Simulation summary

| compound | symmetry | case | method | mean Ag–neighbor distance (4 nearest neighbors) [Å] |
|---|---|---|---|---|
| CuAgP2N4 | P2221 | (2,2) superlattice | HSE06 | 2.301 |